{"compound": "amorphous HfO2 with 6.7 OH/nm²", "system": "tricarbonyl(cycloheptatriene)molybdenum adsorbed, supercell area 1.19 nm², p_gas = 10 Pa", "method": "transition-state theory on ωB97M-V//r²SCAN+rVV10", "remark": "not checked against measurements; one patch of a glass that a learned potential made", "log10 of the equilibrium fractional coverage by the intact molecule, ignoring reactions (250 °C)": -3.2}